At the r2SCAN meta-GGA level, TaMoS4 (P-6m2) (remark: doubtful: it includes the strain energy of another functional's geometry) shows a formation enthalpy of -1.08 eV/atom.